tellurium trioxide (TeO3) (space group R-3c), under biaxial strain of -1.6% in the (10-10) plane; GGA-PBEsol (remark: without LO-TO splitting); highest-frequency Γ mode without LO–TO splitting: 803 cm^-1
Br6Ge2Pb (space group C2/m); r²SCAN (remark: without LO-TO splitting); highest-frequency Γ mode without LO–TO splitting: 225 cm^-1